First-principles data

PBE predicts that CaPbSe2 (space group P4/mmm) has a volume of 28.4 Å³ per atom.